| Crystal | Case | Theory | Remark | Enthalpy relative to the separated reactants at 298 K [kJ/mol] |
|---|---|---|---|---|
| product complex (PC) of Si(OCH3)3(CH2CH2CH3)(g) + SiCl(OSiH3)3(g) → SiCl(OCH3)2(CH2CH2CH3)(g) + Si(OCH3)(OSiH3)3(g) | singlet; second reactant: a molecular model of a chloride; surface modeled: silica | ωB97M-V//ωB97X-D3(BJ) | not checked against measurements | -48.5 |
| an intermediate of the gas-phase reaction MoH2Cp2 + Si(CH3)(OSiH3)3 → MoH2(CH3)Cp + Si(OSiH3)3(cyclo[CHCHCHCHCH]) | singlet, whose only reacting bonds are the old Mo-C and the new Mo-C; second reactant: a molecular model of a methyl; surface modeled: a low-k organosilicate | PBE0-D3(BJ)//ωB97X-D3(BJ) | not checked against measurements | 170.5 |
| intermediate of the gas-phase ligand exchange Ru(CH2CHCH2)2(cod) + AlCl3 → Ru(CH2CHCH2)(cod)Cl + Al(CH2CHCH2)Cl2 | singlet, with both the old and the new bonds; cod: 1,5-cyclooctadiene | PW6B95-D3(BJ)//ωB97X-D3(BJ) | not checked against measurements | -62.6 |
| product complex of PtF6 + CH3CH(CH3)OH → Pt(CH3CH(CH3)O)F5 + HF (gas-phase protolysis) | triplet electronic state | r²SCAN-D4//ωB97X-D3(BJ) | not checked against measurements; strong spin-orbit coupling is left out | -153.8 |
| entrance-channel complex of the protolysis IrCl3(g) + (CH3)2NNH2(g) → Ir(CH3N(CH3)NH)Cl2(g) + HCl(g) | triplet electronic state | PBE0-D3(BJ)//ωB97X-D3(BJ) | not checked against measurements; strong spin-orbit coupling is left out | -177.3 |
| reactant complex of the gas-phase protolysis Sc(acac)3 + HCl → Sc(acac)2Cl + Hacac | singlet; Hacac: acetylacetone (enol), acac: acetylacetonate | r²SCAN-D4//ωB97X-D3(BJ) | not checked against measurements | -37.3 |
| product complex for the gas-phase silylation reaction InF3 + SiHCl3 → In(SiCl3)F2 + HF | S = 0 | PBE0-D3(BJ)//ωB97X-D3(BJ) | not checked against measurements | -72.7 |
| the reactant complex of the gas-phase abstraction WOF4 + SiCl3 → WOF3 + SiCl3F | doublet | PBE0-D3(BJ)//ωB97X-D3(BJ) | not checked against measurements; strong spin-orbit coupling is left out | -20.4 |
| an intermediate of the gas-phase ligand exchange ScBr3 + BCl3 → ScBr2Cl + BBrCl2 | singlet, with both the old and the new bonds | ωB97M-V//ωB97X-D3(BJ) | not checked against measurements | -51.0 |
| reactant complex of the gas-phase reaction Ru(C2H5)Cp(CO)2 + Si(CH3)(OSiH3)3 → Ru(C2H5)(CH3)(CO)2 + Si(OSiH3)3(cyclo[CHCHCHCHCH]) | singlet; second reactant: a molecular model of a methyl; surface modeled: a low-k organosilicate | PBE0-D3(BJ)//ωB97X-D3(BJ) | not checked against measurements | -26.3 |
| the reactant complex of the gas-phase ligand exchange WH3Cl3 + AlH3 → WH4Cl2 + AlH2Cl | singlet | PW6B95-D3(BJ)//ωB97X-D3(BJ) | not checked against measurements | -125.8 |
| product complex of the gas-phase ligand exchange AlF3 + Al(N(CH3)2)3 → Al(N(CH3)2)F2 + Al(N(CH3)2)2F | S = 0 | ωB97M-V//ωB97X-D3(BJ) | not checked against measurements | -298.6 |
| reactant complex of the gas-phase oxidative addition TaHCp2 + N2H4 → TaH(NH2)2Cp2 | triplet electronic state | ωB97M-V//ωB97X-D3(BJ) | not checked against measurements; strong spin-orbit coupling is left out | -19.8 |
| the reactant complex of the gas-phase ligand exchange ScH2Cl + AlH3 → ScH3 + AlH2Cl | singlet | PW6B95-D3(BJ)//ωB97X-D3(BJ) | not checked against measurements | -190.3 |
| the reactant complex of the gas-phase abstraction HfF4 + SiCl3 → HfF3 + SiCl3F | doublet | PW6B95-D3(BJ)//ωB97X-D3(BJ) | not checked against measurements; strong spin-orbit coupling is left out | -22.3 |
| the product complex of the gas-phase ligand exchange SiF2(CH2CH3)2 + Zn(C2H5)2 → SiF(CH2CH3)3 + Zn(C2H5)F | singlet | PBE0-D3(BJ)//ωB97X-D3(BJ) | not checked against measurements | 0.6 |
| the reactant complex of the gas-phase ligand exchange Ni(CH2CHCH2)Cp + Ga(CH3)3 → Ni(CH3)Cp + Ga(CH2CHCH2)(CH3)2 | singlet | PW6B95-D3(BJ)//ωB97X-D3(BJ) | not checked against measurements | -28.6 |
| reactant complex of the gas-phase ligand exchange Hf(N(CH3)2)3Cp + AlCl3 → Hf(N(CH3)2)3Cl + AlCpCl2 | S = 0 | PBE0-D3(BJ)//ωB97X-D3(BJ) | not checked against measurements | -189.5 |
| product complex of the gas-phase protolysis Hf(N(CH3)2)3Cp + N2H4 → Hf(N(CH3)2)2(NH2NH)Cp + HN(CH3)2 | S = 0 | PBE0-D3(BJ)//ωB97X-D3(BJ) | not checked against measurements | -51.6 |
| reactant complex (RC) of the protolysis ReCl5(g) + HCOOH(g) → Re(HCOO)Cl4(g) + HCl(g) | triplet electronic state | ωB97M-V//ωB97X-D3(BJ) (ωB97X-V for some structures) | not checked against measurements; strong spin-orbit coupling is left out | -74.9 |
| product complex of the gas-phase ligand exchange Rh(C2H4)2(acac) + AlCl3 → Rh(C2H4)2Cl + Al(acac)Cl2 | singlet; acac: acetylacetonate | r²SCAN-D4//ωB97X-D3(BJ) | not checked against measurements | -179.4 |
| product-side complex in the gas-phase protolytic ligand exchange TiH2Cl2 + H2 → TiH3Cl + HCl | S = 0 | r²SCAN-D4//ωB97X-D3(BJ) | not checked against measurements | 177.7 |
| reactant complex of the gas-phase ligand exchange Ir(cod)Cp + AlCl3 → Ir(cod)Cl + AlCpCl2 | singlet; cod: 1,5-cyclooctadiene | ωB97M-V//ωB97X-D3(BJ) | not checked against measurements | -68.6 |
| gas-phase W(CH3)F5···Al(CH3)3 adduct formed prior to ligand exchange to W(CH3)2F4 and Al(CH3)2F | S = 0 | PW6B95-D3(BJ)//ωB97X-D3(BJ) | not checked against measurements | -30.6 |
| an intermediate of the gas-phase ligand exchange Pt(CH3)2(cod) + SiH2I2 → Pt(CH3)(cod)I + SiH2ICH3 | singlet, whose only reacting bonds are the old Pt-C and the new Pt-I; cod: 1,5-cyclooctadiene | r²SCAN-D4//ωB97X-D3(BJ) | not checked against measurements | -10.3 |
| product complex of the gas-phase ligand exchange SiH(N(CH3)2)3 + Al(CH3)3 → SiH(CH3)(N(CH3)2)2 + Al(N(CH3)2)(CH3)2 | S = 0 | PW6B95-D3(BJ)//ωB97X-D3(BJ) | not checked against measurements | -117.9 |
| product complex of the gas-phase protolysis Rh(MeCp)(chd) + HI → Rh(chd)I + MeCpH | singlet; MeCpH: 1-methylcyclopentadiene, chd: 1,3-cyclohexadiene | r²SCAN-D4//ωB97X-D3(BJ) | not checked against measurements | -54.4 |
| product complex of the gas-phase protolysis ScCp2Cl + HI → ScCpClI + CpH | S = 0 | PW6B95-D3(BJ)//ωB97X-D3(BJ) | not checked against measurements | -64.3 |
| gas-phase Ga(C2H5)3···SiCl(CH3)3 adduct formed prior to ligand exchange to Ga(C2H5)2Cl and Si(CH2CH3)(CH3)3 | S = 0 | PBE0-D3(BJ)//ωB97X-D3(BJ) | not checked against measurements | -29.6 |
| pre-reaction complex of the gas-phase reaction MoOF4 + Si(OSiH3)3 → MoF4 + Si(O)(OSiH3)3 | doublet; second reactant: a molecular model of an E′ centre, which is a threefold Si with an unpaired electron; surface modeled: silica | PBE0-D3(BJ)//ωB97X-D3(BJ) | not checked against measurements | -16.3 |
| post-reaction complex for the gas-phase ligand metathesis HfI4 + GeH4 → HfHI3 + GeH3I | S = 0 | PBE0-D3(BJ)//ωB97X-D3(BJ) | not checked against measurements | 84.0 |
| reactant complex (RC) of the protolysis Al(C2H5)(CH3O)2(g) + CH3OH(g) → Al(CH3O)3(g) + C2H6(g) | S = 0 | ωB97M-V//ωB97X-D3(BJ) | not checked against measurements | -90.3 |